compound	space group	method	mean distance from the Ti site to its 6 nearest neighbours [Å]
TiO2	C2/m	HSE	1.949
monoclinic GeTiO₄	P2/c	r²SCAN	1.965